Task: estimate the PBEsol ΔSCF on r2SCAN+rVV10 geometries result for a surface C atom (bonded to 3 H, and to O of the adsorbate; 1.2 Å below the adsorbate-free surface's top heavy atom) beside reacted atomic O (turned into CH3O (with CH3 from the slab, on Si)) on amorphous SiO<sub>2</sub> with 4.1 Si-CH<sub>3</sub> groups/nm² (surface coverage 0.69 nm⁻²) (remark: its lab check passed, but had no case like this; one small patch, and a learned potential made the glass; other products may be lower).
Answer: core-level C 1s binding energy (from the vacuum level of the adsorbate-free surface, calibrated to one measured line) 291.34 eV

Task: estimate the PBEsol ΔSCF on r2SCAN+rVV10 geometries result for a C atom (bonded to 2 O and C, and to W of the surface) of intact adsorbed EtCOOH on bare W(110) (coverage 0.88 per nm²) (remark: its lab check passed, but had no case like this).
Answer: core-level C 1s binding energy (from the Fermi level, calibrated to one measured line) 286.58 eV

Task: estimate the PBEsol ΔSCF on r2SCAN+rVV10 geometries result for a C atom (in C3H9Si; bonded to 3 H and Si, and to Mo of the surface; one of 2 alike) of the adsorbed product of the step SiMe3(NMe2) → SiMe3* + NMe2* on pristine Mo(110) (surface coverage 0.89 nm⁻²) (remark: its lab check passed, but had no case like this; the product may have lower forms).
Answer: core-level C 1s binding energy (from the Fermi level, calibrated to one measured line) 284.05 eV

Q: What does PBEsol ΔSCF on r2SCAN+rVV10 geometries give for a C atom (in C5O5W; bonded to O and W; one of 4 alike) of reacted W(CO)6 (split into C5O5W (on Al and Ni) and CO (on Ni)) on clean (110) surface of NiAl (surface coverage 1.08 nm⁻²) (remark: its lab check passed, but had no case like this; other products may be lower)?
A: The core-level C 1s binding energy (from the Fermi level, calibrated to one measured line) is 286.05 eV.

Task: estimate the PBEsol ΔSCF on r2SCAN+rVV10 geometries result for a C atom (bonded to 3 H and C; one of 4 alike) of intact adsorbed Hf(NEtMe)4 on hydroxylated (-111) face of monoclinic-phase HfO<sub>2</sub> bearing 2.3 terminal and 2.3 bridging OH groups per square nanometer (surface coverage 0.76 nm⁻²) (remark: its lab check passed, but had no case like this).
Answer: core-level C 1s binding energy (from the vacuum level of the adsorbate-free surface, calibrated to one measured line) 289.62 eV

Task: estimate the r2SCAN ΔSCF on r2SCAN+rVV10 geometries result for a C atom (bonded to H, N and C, and to Si of the surface) of intact adsorbed pyrrole on bare C54-phase TiSi<sub>2</sub>(001) (surface coverage 0.64 nm⁻²) (remark: its lab check passed, but had no case like this; the thin slab distorts; the surface is metastable, as it has a lower form).
Answer: core-level C 1s binding energy (from the Fermi level, calibrated to one measured line) 285.18 eV

Q: What does r2SCAN ΔSCF on r2SCAN+rVV10 geometries give for a C atom (bonded to 3 H and C; one of 2 alike) of intact adsorbed acetylacetone (enol) on Ir(111)-(2×2) with 0.25 ML of O in fcc sites (surface coverage 0.98 nm⁻²) (remark: its lab check passed, but had no case like this; a bond of the surface opens)?
A: The core-level C 1s binding energy (from the Fermi level, calibrated to one measured line) is 284.11 eV.

Task: estimate the HSE06 ΔSCF on r2SCAN+rVV10 geometries result for a C atom (in C4H12NSi; bonded to 3 H and N; one of 2 alike) of reacted SiMe2(NMe2)2 (split into C4H12NSi (on Ge and Si) and C2H6N (on Si)) on clean Si<sub>0.5</sub>Ge<sub>0.5</sub>(100)-p(2×2) with buckled dimers (surface coverage 0.82 nm⁻²) (remark: its lab check passed, but had no case like this; one random arrangement of the alloy; other products may be lower).
Answer: core-level C 1s binding energy (from the vacuum level of the adsorbate-free surface, calibrated to one measured line) 290.95 eV

Q: What does PBEsol ΔSCF on r2SCAN+rVV10 geometries give for a C atom (bonded to 2 H and 2 C; 1.5 Å above the adsorbate-free surface's top heavy atom) of intact adsorbed butanal on O(2×2)/Ru(0001) surface with hcp-site O at 1/4 ML coverage (surface coverage 0.99 nm⁻²) (remark: its lab check passed, but had no case like this)?
A: The core-level C 1s binding energy (from the Fermi level, calibrated to one measured line) is 284.28 eV.

Task: estimate the PBEsol ΔSCF on r2SCAN+rVV10 geometries result for a C atom (bonded to O and Ru, and to Ti of the surface) of intact adsorbed tricarbonyl(1,3-cyclohexadiene)ruthenium on clean (100) surface of TiN (surface coverage 0.86 nm⁻²) (remark: its lab check passed, but had no case like this).
Answer: core-level C 1s binding energy (from the Fermi level, calibrated to one measured line) 285.08 eV

Q: What does HSE06 ΔSCF on r2SCAN+rVV10 geometries give for a C atom (in C6H15O3Si; bonded to 3 H and C; one of 3 alike) of the adsorbed product of the step O-H* + Si(OEt)4 → O-Si(OEt)3* + EtOH on hydroxylated α-Al2O3(0001), with 15.3 bridging OH per nm² (coverage 0.73 per nm²) (remark: its lab check passed, but had no case like this; the product may have lower forms)?
A: The core-level C 1s binding energy (from the vacuum level of the adsorbate-free surface, calibrated to one measured line) is 289.90 eV.

Q: What does RPBE ΔSCF on r2SCAN+rVV10 geometries give for a C atom (in C5H5Ru; bonded to H, 2 C and Ru; one of 5 alike) of the adsorbed product of the step RuCp2 → Ru(C5H5)* + C5H5* on pristine Cu(111) (surface coverage 1.14 nm⁻²) (remark: its lab check passed, but had no case like this; the product may have lower forms)?
A: The core-level C 1s binding energy (from the Fermi level, calibrated to one measured line) is 284.55 eV.